First-principles data

With rev-vdW-DF2//r²SCAN+rVV10, we obtain for the reaction CH3* + H* → CH4(g) (recombinative desorption) at two neighbouring top atoms (Ga-CH3 and Ga-H) on biaxially strained (+1.5%) GaN(0001) with H termination outside the reaction site (H adatoms at 0.75 per surface atom, 1.08 nm² cell) (remark: not checked against measurements) an overall reaction energy, products separated of 1.91 eV, an energy change of reaction up to the adsorbed products of 1.64 eV and a desorption energy E_des (gaseous product) of 0.27 eV.

Calculations on the reaction SiH2(NEt2)2 → SiH(NEt2)2* + H* (SiH2(NEt2)2 = bis(diethylamino)silane) at a full inhibitor layer of aniline (bound by aniline → C6H6N* + ½ H2; 2.0 per nm²), less one molecule per cell, on bare W(110) (1.48 nm² cell, gas at 10 Pa) with transition-state theory on rev-vdW-DF2//r²SCAN+rVV10 (remark: not checked against measurements; assumes that the H is carried off; with estimated vibrations) yield a log₁₀ of the net reaction rate per surface site (s⁻¹) at 150 °C, side reactions ignored of 4.3, a log₁₀ of the net reaction rate per surface site (s⁻¹) at 250 °C, side reactions ignored of 4.2 and a log₁₀ of the net reaction rate per surface site (s⁻¹) at 350 °C, side reactions ignored of 4.2.

Calculations on the reaction O-H* + Ru(PhEt)(Et-chd) → O-Ru(PhEt)(Et-chd·H)* (Ru(PhEt)(Et-chd) = (1-ethyl-1,4-cyclohexadiene)(ethylbenzene)ruthenium) at a full inhibitor layer of butylphosphonic acid (bound by BuPO3H2 + OH* → PC4H10O3* + H2O; 0.7 per nm²) on methylated amorphous SiO2 (a model of SiOCH), with 2.8 Si-CH3 and 1.4 OH per nm² (1.45 nm² cell, gas at 10 Pa) with transition-state theory on HSE06-D3(BJ)//r²SCAN+rVV10 (remark: not checked against measurements; one patch of a glass that a learned potential made; the product can fall back, so it assumes a further step that takes 1 s; the slab may have a lower form; with estimated vibrations) yield a log₁₀ of the net reaction rate per surface site (s⁻¹) at 150 °C, side reactions ignored of -19.3, a log₁₀ of the net reaction rate per surface site (s⁻¹) at 250 °C, side reactions ignored of -18.7 and a log₁₀ of the net reaction rate per surface site (s⁻¹) at 350 °C, side reactions ignored of -18.3.

With PBE0-D3(BJ), we obtain for the gas-phase reaction RuBr3 + NH3 → RuBr2(NH2) + HBr an absolute value of the TS imaginary frequency of 152 1/cm, a N-H distance of the breaking bond at the TS of 2.072 Å, a Ru-Br distance of the breaking bond at the TS of 2.921 Å, an interatomic distance between bromine and hydrogen in the transition state, for the bond that forms of 1.446 Å and an interatomic distance between ruthenium and nitrogen in the transition state, for the bond that forms of 1.921 Å.

Calculations on the first transition state for HF-assisted hydrolysis of the Si–O bond in Si(OH)F2-OSiH3 (SiO2 cluster model) in aqueous solution (3 further explicit waters, etchant at 1 mol/L, associative path; at this point: Si-O forms) with B3LYP-D4/C-PCM yield an internuclear distance of the scissile Si–O bond to the leaving group of 1.617 Å, a modulus of the imaginary frequency ωi of 148 1/cm, a Si···O distance for the bond being formed of 2.294 Å and an angle between the forming bond and the leaving-group bond of 83 degrees.

With ωB97M-V//ωB97X-D3(BJ), we obtain for gaseous RuCpH (name: (cyclopentadienyl)hydridoruthenium) (remark: a ground state's spin is unsure) a ΔE for anion relaxation from the neutral equilibrium structure of -0.18 eV.

Calculations on an H atom (neighbours Zn at 1.66 Å (which has 3 O), Zn at 1.81 Å (3 O); nearest O at 2.73 and 2.86 Å) at an O vacancy holding one H (charge +1; as H on metal; the missing O was bonded to 4 Zn; nearest metals Zn at 2.0 Å, Zn at 2.1 Å, Zn at 2.2 Å, Zn at 2.6 Å and Zn at 3.6 Å) in In-Zn-O in the amorphous phase (In:Zn at. ratio 1:5) with HSE06 on r²SCAN geometries (remark: such values missed their lab check, which had only other elements; a learned potential made the glass; includes a lasting rearrangement of the glass) yield a ²H C_Q of 0.057 MHz and an EFG asymmetry parameter η of 0.44.

With r²SCAN+rVV10, we obtain for SOCl2 adsorbate on a clean CoSi2(111) substrate ending in a Si/Co/Si trilayer (molecular adsorption, coverage 0.91 nm⁻²) (remark: at best metastable, as a reacted form is lower in r2SCAN+rVV10) an E_def(surface) of 0.50 eV, a distortion energy of the adsorbate, E_dist,ads of 0.09 eV, an interaction term of the adsorption energy, with adsorbate and surface in their deformed geometries of -1.42 eV, a non-local van der Waals contribution to the adsorption energy of -0.38 eV, an adsorption-induced change in zero-point energy of 0.03 eV and a maximum adsorbate vibrational wavenumber (harmonic approximation) of 1219 1/cm.

Calculations on the gas-phase reaction SeHCl → Se + HCl with ωB97M(2)//PBE0-D3(BJ) (remark: not checked against measurements) yield a ΔH_298K for the reaction of 132.0 kJ mol⁻¹.

Calculations on an M-phase (P21/c) Hf0.5Zr0.5O2 (-111) film with 5 layers of metal ions and vacuum on both sides (Hf/Zr in alternate layers, double-sided adsorption, 3 H2O per side, cell area 44 Å²) with PBEsol on r²SCAN+rVV10 geometries (remark: the same calculation in r2SCAN+rVV10 missed its lab check) yield a specific surface energy (mean of both faces, relative to the crystal and free H2O at 0 K) of -0.2 J/m2 and an energy of adsorption on the initially bare film, per H2O (negative when energetically favoured) of -1.211 eV.

Calculations on the reaction Ru(chd)(CO)3 → Ru(chd)(CO)2* + CO* (Ru(chd)(CO)3 = tricarbonyl(1,3-cyclohexadiene)ruthenium) at a full inhibitor layer of trimethoxy(propyl)silane (bound by Si(nPr)(OMe)3 → SiC6H15O3* + ½ H2; 1.9 per nm²), less one molecule per cell, on clean Ru(0001) (supercell area 1.57 nm², p_gas = 10 Pa) with transition-state theory on optB88-vdW//r²SCAN+rVV10 (remark: not checked against measurements; an unconfirmed saddle; with estimated vibrations) yield a log10 kr (reverse reaction, kr in s⁻¹) at 250 °C of 8.5 and a log10 of the probability of reaction per gas-surface collision at 250 °C of 0.0.

Calculations on gaseous CHFI (name: fluoroiodomethyl radical) with ωB97M-V//ωB97X-D3(BJ) yield a C 2p character of the orbital vacated on vertical ionization of 56 %, an I 5p character of the orbital vacated on vertical ionization of 26 %, a F 2p character of the orbital vacated on vertical ionization of 10 %, a C 2s character of the orbital vacated on vertical ionization of 4 % and a root-mean-square radius of the orbital emptied on vertical ionisation of 1.6 Å.

With CCSD(T)//PBE0-D3(BJ), we obtain for the gas-phase reaction BiH2(NEt2) → BiH + HNEt2 (remark: not checked against measurements; spin-orbit coupling is treated only roughly) a ΔH_298K for the reaction of -24.0 kJ mol⁻¹.

Calculations on an O atom (bonded to 3 In; 3.21 Å from the defect) at an O vacancy (charge 0; the missing O was bonded to 2 In, 1 Ga and 1 Zn; nearest metals In at 1.9 Å, Zn at 2.0 Å, Ga at 2.0 Å, In at 2.1 Å and Zn at 3.3 Å) in InGaZnO4 with an amorphous structure with HSE06 on r²SCAN geometries (remark: such values missed their lab check; a learned potential made the glass) yield a ¹⁷O C_Q of 4.60 MHz.

With collision-limit rate theory on ωB97M-V//ωB97X-D3(BJ), we obtain for gas-phase ligand exchange between HfF4 and AlH(CH3)2 to form HfHF3 and Al(CH3)2F (remark: not checked against measurements; no saddle was found, and the real rate may be far lower; one step's saddle wasn't found in DFT; the pair may be trapped as a complex) a log10 rate constant (upper bound, cm3 molecule-1 s-1, 100 °C, high-P limit) of -11.1, a log10 rate constant (upper bound, cm3 molecule-1 s-1, 200 °C, high-P limit) of -10.6, a log10 rate constant (upper bound, cm3 molecule-1 s-1, 300 °C, high-P limit) of -10.3 and a log10 rate constant (upper bound, cm3 molecule-1 s-1, 400 °C, high-P limit) of -10.0.

With HSE06-D3(BJ)//r²SCAN+rVV10, we obtain for the reaction HfI* + 3 Cl* → Hf vacancy + HfCl3I(g) at a top Hf atom (originally bonded to 4 O and 3 Cl) on Cl-covered monoclinic HfO2(-111), 9.2 Cl atoms/nm² (1.31 nm² slab cell) (remark: not checked against measurements; includes the strain of a crowded layer; may include a rearrangement of the surface) an etch product desorption energy of 1.85 eV.

Calculations on a rutile cell of 16 TiO2 formula units with substitution of 1 Y for Ti and 1 F for O (lowest-energy arrangement identified, zero stress, space group Cm (No. 8)) with r²SCAN+rVV10 (remark: not checked against measurements; the rutile cell can't hold a distortion that may lower it) yield a relative contribution of O orbitals to the VB edge of 0.97 and a Ti contribution to the conduction band minimum of 0.96.

With DFT (r2SCAN), we obtain for a Ga substitutional on Ge (GaGe) in rutile germania (P4_2/mnm, No. 136) (in the q = -1 charge state) a Ga–O interatomic distance (4 closest O neighbours) of 1.94 Å, a radial force constant kr between Ga and each of its 4 nearest O neighbours of 6.6 eV/Å², a Ga–O distance (5th to 6th nearest O atoms) of 1.96 Å and a k_stretch(Ga–O) for the 5th–6th nearest O of 5.1 eV/Å².

With hybrid DFT (HSE06), we obtain for a B substitutional on O (BO) in ferroelectric LN (R3c, No. 161) (each chemical potential set to the energy per atom of the pure element) (remark: not checked against measurements) an energy of formation for net charge +3 with the electron chemical potential at the VBM of -5.85 eV, an energy of formation for net charge +2 with the electron chemical potential at the VBM of -1.45 eV, an energy of formation for net charge -1 with the electron chemical potential at the VBM of 11.97 eV and an energy of formation for net charge -3 with the electron chemical potential at the VBM of 21.46 eV.

With PBEsol ΔSCF on r²SCAN geometries, we obtain for the vacancy-H pair (V_Ca–H_i) in fluorite calcium fluoride (charge -1, atom: Ca with 8 F at 2.25 to 2.41 Å, 3.8 Å from the defect) (remark: such values missed their lab check, which had only other elements) a Ca 2p core-level binding energy shift from the defect-free crystal of -0.68 eV.

With DFT (r2SCAN), we obtain for the C-Hf pair (CSi–HfSi) in β-silicon nitride (P6_3/m, No. 176) (charge +1, C1 symmetry, local vibrational mode: the 2nd highest of 3) an ω_harm of 1285 1/cm and a harmonic vibrational wavenumber after ¹²C → ¹³C isotopic substitution of the defect's C of 1254 1/cm.

With RPBE//r²SCAN+rVV10, we obtain for the reaction AlCl3 → AlCl2* + Cl* (dissociative adsorption) on adsorbate-free α-Al2O3(0001) surface (in-plane supercell area 1.37 nm²) (remark: not checked against measurements) an adsorption energy of the reactant before it reacts (negative values mean binding) of -4.11 eV.

Calculations on AlH2I adspecies on the Al termination of RuAl(100) with RPBE//rev-vdW-DF2 (remark: the same calculation in rev-vdW-DF2 missed its lab check on binding energies) yield a harmonic Gibbs free energy of adsorption at 10 Pa and 200 °C of -0.63 eV, a harmonic Gibbs free energy of adsorption at 10 Pa and 300 °C of -0.36 eV and a harmonic Gibbs free energy of adsorption at 10 Pa and 400 °C of -0.08 eV.

Calculations on one impact of a neutral 25 eV Ar atom on Si(100)-(2×1) surface with all dimers doubly occupied by H (one per dimer atom) (incident along the normal, on a line that passes 0.35 Å from H 1.4 Å above the top and 0.28 Å from Si at the top, slab at 0 K, at the moment of the greatest force on the projectile) with r²SCAN molecular dynamics (remark: one trajectory, not a mean) yield a force on the bombarding species of 26.5 eV/Å, a projectile distance to the closest silicon atom of 1.61 Å, a projectile depth below the topmost host atom (negative if above) of -1.18 Å and a kinetic energy carried by the projectile of 7.36 eV.